[DFT-r2SCAN] Bi6 Ir1 O12 (R3̄): maximum local magnetic moment = 1.01 μB, magnetization = 0.00 T, magnetic energy difference ΔE = E_other − EFM (lowest-energy other order) = -83 meV per magnetic atom
[DFT-HSE06] Lu1 Np1 O4 (I4₁/amd) (remark: the magnetic order is undecided): maximum local magnetic moment = 1.88 μB, magnetization = 0.00 T, magnetic energy difference ΔE = E_other − EFM (lowest-energy other order) = 0.0 meV per magnetic atom